{"formula": "Al2Rb2Sb2O7", "sg": "P-3m1, #164", "case": "temperature: 300 K", "xc": "r²SCAN", "frequency below which phonons contribute 50% of κL [1/cm]": 55, "frequency below which phonons contribute 90% of κL [1/cm]": 146}
{"formula": "Cd4BeTe5 (cadmium beryllium telluride)", "sg": "I-4, #82", "case": "temperature: 300 K", "xc": "r2SCAN+rVV10", "frequency below which phonons contribute 50% of κL [1/cm]": 21, "frequency below which phonons contribute 90% of κL [1/cm]": 50}
{"formula": "AlTa4C3 MAX phase", "case": "temperature: 300 K", "xc": "r²SCAN", "frequency below which phonons contribute 50% of κL [1/cm]": 122, "frequency below which phonons contribute 90% of κL [1/cm]": 166}
{"formula": "Mg3PtO8B2", "sg": "C2/m, #12", "case": "temperature: 600 K", "xc": "r²SCAN", "frequency below which phonons contribute 50% of κL [1/cm]": 115, "frequency below which phonons contribute 90% of κL [1/cm]": 258}